{"compound": "adlayer of Cp on N-terminated ε-TaN(10-11)", "system": "surface cell area 1.12 nm²", "method": "optB88-vdW//rev-vdW-DF2", "remark": "not checked against measurements", "mean energy of formation per adsorbate from CH4(g) and H2(g) at 0.9 per nm² [eV]": 3.67, "mean energy of formation per adsorbate from CH4(g) and H2(g) at 1.8 per nm² [eV]": 3.74, "mean energy of formation per adsorbate from CH4(g) and H2(g) at 3.6 per nm² [eV]": 3.96}